Q: What does Boltzmann equation in the hybrid HSE06, with Al's mass set to 69.7 give for CuAu-ordered GaAlN2 (temperature: 300, grain: 20, mass of: Al, mass: 69.7)?
A: The mean lattice thermal conductivity at 300 K by the Boltzmann equation in HSE06, with one element's mass changed is 230.55 W/(m K), the lattice thermal conductivity in its best direction at 300 K by the Boltzmann equation in HSE06, with one element's mass changed is 235.20 W/(m K), the lattice thermal conductivity in its worst direction at 300 K by the Boltzmann equation in HSE06, with one element's mass changed is 221.25 W/(m K), the ratio of the best direction's lattice thermal conductivity to the worst's at 300 K by the Boltzmann equation in HSE06, with one element's mass changed is 1.06, the mean lattice thermal conductivity with one isotope of each element at 300 K by the Boltzmann equation in HSE06, with one element's mass changed is 290.26 W/(m K) and the mean width of the phonons, as a share of their frequency, at 300 K by the Boltzmann equation in HSE06, with one element's mass changed is 0.18 %.

Q: What does Boltzmann equation in the hybrid HSE06, with Nb's mass set to 180.9 give for schiavinatoite (NbBO4) (temperature: 300, mass of: Nb, mass: 180.9)?
A: The mean lattice thermal conductivity at 300 K by the Boltzmann equation in HSE06, with one element's mass changed is 38.45 W/(m K), the lattice thermal conductivity in its best direction at 300 K by the Boltzmann equation in HSE06, with one element's mass changed is 45.68 W/(m K), the lattice thermal conductivity in its worst direction at 300 K by the Boltzmann equation in HSE06, with one element's mass changed is 34.83 W/(m K), the ratio of the best direction's lattice thermal conductivity to the worst's at 300 K by the Boltzmann equation in HSE06, with one element's mass changed is 1.31, the mean lattice thermal conductivity with one isotope of each element at 300 K by the Boltzmann equation in HSE06, with one element's mass changed is 38.60 W/(m K) and the mean width of the phonons, as a share of their frequency, at 300 K by the Boltzmann equation in HSE06, with one element's mass changed is 0.64 %.